formula, space group, system, functional, result
tetragonal MgTi2Ir3, P4/mmm, -, SevenNet-l3i5 (machine-learned potential), lowest optical phonon frequency at Γ (imaginary shown as negative) 65.28 cm-1
rhombohedral Pb3ZnS2Se2, R3m, -, DFT-LDA, lowest optical phonon frequency at Γ (imaginary shown as negative) 40.46 cm-1
Pt2AuIn, P4/mmm, -, DFT-LDA, lowest optical phonon frequency at Γ (imaginary shown as negative) 96.94 cm-1
MgSnF6, Fm-3m, -, PBEsol+D3(BJ)-ATM, lowest optical phonon frequency at Γ (imaginary shown as negative) -53.74 cm-1; mean electronic dielectric constant ε∞ 1.971; long-wavelength refractive index n∞ averaged over polarisation directions 1.404; birefringence (ne − no) 0.000
zircon-type LuVO4, I41/amd, "+2.4% uniaxial deformation along [001], cell otherwise fixed", r2SCAN meta-GGA, lowest optical phonon frequency at Γ (imaginary shown as negative) 98.33 cm-1; mean electronic dielectric constant ε∞ 4.119; long-wavelength refractive index n∞ averaged over polarisation directions 2.030; birefringence (ne − no) 0.179
cubic ZrHfZn4, F-43m, -, HSE06 hybrid DFT, lowest optical phonon frequency at Γ (imaginary shown as negative) 97.55 cm-1
tetragonal TaPd, P4/nmm, +0.8% [100] uniaxial strain, DFT (PBEsol), lowest optical phonon frequency at Γ (imaginary shown as negative) 133.1 cm-1
hexagonal PbTe, P63/mmc, -1.2% equibiaxial strain in (11-20), GFN1-xTB (tight binding), lowest optical phonon frequency at Γ (imaginary shown as negative) 58.48 cm-1
rhombohedral TaMo6, R-3m, -, MACE-MPA-0 (machine-learned potential), lowest optical phonon frequency at Γ (imaginary shown as negative) 147.2 cm-1
tetragonal CdPb2SeTe2, I-4m2, at the lattice parameters of CdHg2SeTe2, r2SCAN meta-GGA, lowest optical phonon frequency at Γ (imaginary shown as negative) -60.85 cm-1
MnFe2ZnN, P4/mmm, -1% biaxial strain in the (110) plane, DFT (PBEsol), lowest optical phonon frequency at Γ (imaginary shown as negative) 174.0 cm-1
orthorhombic NbVIr2O8, Immm, -, SevenNet-0 (machine-learned potential), lowest optical phonon frequency at Γ (imaginary shown as negative) 69.23 cm-1